First-principles data

[RPBE] Mo at the [0001] Σ13 (31-40) symmetric tilt grain boundary in hcp Ru, one solute atom per 0.83 nm² (remark: the same calculation in r2SCAN missed its lab check): segregation energy at the preferred site with respect to the substitutional position in bulk Ru (negative = exothermic) = -0.34 eV